DFT results

Within HSE06 hybrid DFT, cubic ZnTe in F-43m, #216 (under biaxial strain of -3.6% in the (001) plane) is found to have a calculated electronic band gap of 2.28 eV. In experiments on unstrained ZnTe (cubic, F-43m), the band gap is 2.26 eV (300 K).